KCuF6 (space group R-3) was studied in r2SCAN meta-GGA, where its D$_{calc}$ equals 3.36 g/cm³, its energy relative to the most stable decomposition products equals 43 meV/atom and its cohesive energy equals 2.88 eV atom⁻¹.
the cesium lead bismuth fluoride CsPb$_{2}$BiF$_{8}$ (space group No. 164) was studied in HSE06 hybrid DFT, where its net magnetization equals 0.00 Bohr magnetons per atom.
the vanadium rhenium boride VReB$_{2}$ (space group No. 14) was studied in DFT (PBE), where its average volume per atom equals 9.6 Å^3/atom.
Within DD-r2SCANH with spin-orbit coupling, Tl3B3S10 (space group P-1) is found to have a calculated band gap of 3.00 eV.
Within r2SCAN meta-GGA, the vanadium manganese iron germanide VMnFeGe (space group No. 216) is found to have a D$_{calc}$ of 7.49 g/cm³, a cohesive energy of 4.23 eV atom⁻¹ and a density of states at the Fermi level of 0.83 per eV per atom.
Within r2SCAN+rVV10, RbMgBi (space group P4/nmm) is found to have an average volume per atom of 35.2 Å^3/atom.
Within HSE06 hybrid DFT, the cesium silver telluride CsAgTe (space group No. 139) is found to have a calculated min. direct gap of 2.52 eV.
Within r2SCAN+rVV10, the barium silver indium phosphide BaAgInP$_{2}$ (space group No. 119) is found to have a formation energy per atom of -0.62 eV atom⁻¹.